Simulation summary

Compound	System	Functional	Remark	Result
amorphous SiO₂ with 4.1 OH/nm²	reaction O-H* + Mo(MeCp)(CO)2(NO) → O-Mo(CO)2(NO)* + MeCpH (Mo(MeCp)(CO)2(NO) = dicarbonyl(methylcyclopentadienyl)(nitrosyl)molybdenum) at a full inhibitor layer of (dimethylamino)trimethylsilane (bound by SiMe3(NMe2) + H* → SiC3H9* + C2H7N; 2.8 per nm²), less one molecule per cell,, A = 1.45 nm² per cell	rev-vdW-DF2//r2SCAN+rVV10	not checked against measurements; from a constrained structure, not a true saddle; one patch of a glass that a learned potential made; the slab has a lower form	ETS − E(separated reactants) 0.71 eV; barrier height measured from the adsorbed state 1.37 eV; inhibitor-induced shift in transition-state energy (inhibited minus uninhibited surface, each at its best site) -0.07 eV
amorphous HfO₂ with 6.7 OH/nm²	reaction O-H* + SiMe2(nOct)(NMe2) → O-SiMe2(nOct)* + HNMe2 (SiMe2(nOct)(NMe2) = (dimethylamino)dimethyl(octyl)silane), A = 2.39 nm² per cell	optB88-vdW//r2SCAN+rVV10	r2SCAN+rVV10 missed its lab check on barriers; a lower path may exist; one patch of a glass that a learned potential made	ETS − E(separated reactants) -0.54 eV
bare Ru(0001)	reaction [C2H4S2]H* + Hf(NMe2)4 → [C2H4S2]Hf(NMe2)3* + HNMe2 (Hf(NMe2)4 = tetrakis(dimethylamido)hafnium) at a full inhibitor layer of 1,2-ethanedithiol (bound by ethanedithiol → C2H5S2* + ½ H2; 3.2 per nm²), less one molecule per cell,, 1.57 nm² cell	r2SCAN+rVV10	not checked against measurements	ETS − E(separated reactants) -0.81 eV; barrier height measured from the adsorbed state 0.33 eV; ΔE, separated reactants → adsorbed products -2.12 eV; ΔE, separated reactants → separated products -1.47 eV
clean (110) facet of W	reaction [C4H9S]* + Hf(MeCp)2Me2 → Me* + [C4H9S]Hf(MeCp)2Me (Hf(MeCp)2Me2 = dimethylbis(methylcyclopentadienyl)hafnium) at a full inhibitor layer of butanethiol (bound by BuSH → C4H9S* + ½ H2; 6.1 per nm²), less one molecule per cell,, A = 1.48 nm² per cell	r2SCAN+rVV10	not checked against measurements; from a constrained structure, not a true saddle; the reference layer relaxed to a lower form	ETS − E(separated reactants) 5.04 eV; barrier height measured from the adsorbed state 5.69 eV
clean (111) facet of Cu	reaction Ru(EtCp)2 → Ru(EtCp)* + EtCp* (Ru(EtCp)2 = bis(ethylcyclopentadienyl)ruthenium) at a full inhibitor layer of octylphosphonic acid (bound by OctPO3H2 → PC8H18O3* + ½ H2; 5.4 per nm²), A = 1.48 nm² per cell	rev-vdW-DF2//r2SCAN+rVV10	not checked against measurements; a surface atom is drawn up, over an unknown barrier; from a constrained structure, not a true saddle; the inhibitors move aside, over an unknown barrier	ETS − E(separated reactants) 8.85 eV; barrier height measured from the adsorbed state 9.27 eV
bare TiN(100) surface	reaction RuO4 → RuO3* + O* at a full inhibitor layer of acetic acid (bound by AcOH → C2H3O2* + ½ H2; 5.6 per nm²), less one molecule per cell,, A = 1.78 nm² per cell	optB88-vdW//r2SCAN+rVV10	not checked against measurements; an unconfirmed saddle; its electronic state is in doubt	ETS − E(separated reactants) -4.05 eV; barrier height measured from the adsorbed state 0.65 eV; inhibitor-induced shift in transition-state energy (inhibited minus uninhibited surface, each at its best site) 2.01 eV